First-principles data

Task: estimate the r²SCAN result for Cu_Ga at a c-type screw threading dislocation in hexagonal GaN (P6₃mc) ([0001] Burgers vector, [0001] line, energetically preferred core among those found, defect–defect distance along the line 10.4 Å).
Answer: nearest-neighbour distance of Cu in the bulk, charge state -1 1.96 angstrom, Lowdin charge of Cu, bulk defect in charge state -1 1.23 e and Hirshfeld-projected atomic moment of copper in the bulk for defect charge -1 0.62 μ_B